La4In2O in I4/mmm, no. 139, (100) face, thickness t = 12.2 Å | HSE06 hybrid DFT | density of states within about 0.2 eV of the Fermi energy 0.636 states/eV per atom
AuGaSe2 in I-42m, no. 121, (101) face, thickness t = 15.4 Å | HISS | calculated bandgap energy 2.65 eV
ScHfRuCo in F-43m, Ir substituting for Co, 1 in 8 | r2SCAN+rVV10 | DOS spin polarization near EF 25.78 % | largest on-site spin moment 1.083 Bohr magnetons
Zn4STe3 in I-42m, no. 121 | HSE06 hybrid DFT | a 5.963 Å | lattice constant c 11.89 Å | mass density 5.311 g/cm³ | average distance from each atom to its closest neighbor 2.486 Å | minimum interatomic distance 2.387 Å